Q: What does PBEsol give for Pd5AuCu8 [Amm2] (remark: doubtful: it relaxed to a cell whose proportions differ from the given one's by over 8%)?
A: The calculated energy gap is 0.00 eV.

Q: What does HSE06 give for Y2SnC [P63/mmc] (-2.4% uniaxial strain along [11-20])?
A: The calculated energy gap is 0.00 eV.

Task: estimate the PBEsol result for Fe5CoPd4 [Cmmm].
Answer: magnetization M 1.69 μB/atom

Q: What does r2SCAN+SOC give for Ca2Pt2In [Immm]?
A: The electronic DOS in a window of about ±0.2 eV centered on the Fermi energy is 0.429 states/eV per atom.

Q: What does HSE06 give for In3Al3P2As4 [P3m1] (+1.5% biaxial strain in the (0001) plane, other dimensions held)?
A: The average distance from each atom to its closest neighbor is 2.500 Å, the shortest In–X distance (X in the first shell) is 2.575 Å and the distance from indium to the furthest atom in its first coordination sphere is 2.654 Å.

Q: What does PBEsol give for Mn6GaGe [P-6m2]?
A: The c13 is 128.8 GPa, the c33 is 390.1 GPa, the c44 is 44.91 GPa, the maximum local spin moment is 1.302 Bohr magnetons, the Voigt-Reuss-Hill Poisson ratio ν_VRH is 0.409 and the aggregate compressional wave velocity VP is 5.543 km/s.

Task: estimate the r2SCAN result for Zn3P2O8 [P-1] (-2.25% uniaxial strain along [010]).
Answer: calculated Eg^dir 4.272 eV

Q: What does PET-OMat-S (machine-learned potential) give for NiZn2In [P63/mmc]?
A: The c44 is 31.63 GPa, the Voigt-Reuss-Hill Poisson ratio ν_VRH is 0.337, the aggregate compressional wave velocity VP is 4.128 km/s, the transverse elastic wave velocity in the polycrystal is 2.050 km/s and the Debye temperature from elastic wave velocities is 271.3 K.

Task: estimate the LAK result for Ga2Al4P3Sb3 [P-4m2].
Answer: calculated energy gap 1.11 eV

Q: What does AM05 give for Pd4PtS [C2/m]?
A: The calculated energy gap is 0.00 eV.

Q: What does PBEsol give for Sc4Te3Se [Pm-3m] (Imma order with 50% unlike pairs) (remark: doubtful: two programs disagree under PBEsol)?
A: The ΔE vs. Cmmm order is 47.16 meV atom⁻¹.

Task: estimate the r2SCAN+rVV10 result for TlCuSe [P4/nmm].
Answer: formation energy from the elements -0.29 eV atom⁻¹
In experiments on it, the formation enthalpy is -81.37 kJ/mol (298 K, EMF).

Task: estimate the M08-HX result for GeSc4Se7 [P-3m1].
Answer: calculated energy gap 3.56 eV

Q: What does MACE-MPA-0 (machine-learned potential) give for CrNi6P [P4/mmm] (remark: without LO-TO splitting)?
A: The highest optical phonon frequency at Γ is 268 cm-1.

Task: estimate the PET-OMat-S (machine-learned potential) result for HfFe2Pd9 [P4/mmm] (-1% biaxial strain in the (110) plane).
Answer: total energy per atom referenced to zero strain 2.752 meV atom⁻¹ and mean biaxial stress (tension positive) -2.964 GPa

Task: estimate the PET-MAD-S 1.6 (machine-learned potential) result for AgCu2Cl4 [P-42m].
Answer: G_VRH 3.39 GPa, E_VRH 9.69 GPa, c11 24.71 GPa, c12 23.82 GPa, c13 19.42 GPa and c33 26.40 GPa